First-principles data

With r2SCAN on HSE06 geometries, we obtain for a substitutional Si impurity at the Ga site paired with a F interstitial in InGaZnO4 [P2/m, #10] (Ga and Zn ordered in rows, charge +1, spin 1/2, about C1 symmetry) (remark: a lower, rearranged state exists) a net spin on all the F atoms of 0.04 electrons, a net spin on all the Ga atoms of -0.01 electrons, a net spin on all the In atoms of 0.00 electrons, a net spin on all the O atoms of 0.95 electrons, a net spin on all the Si atoms of 0.00 electrons and a net spin on all the Zn atoms of 0.02 electrons.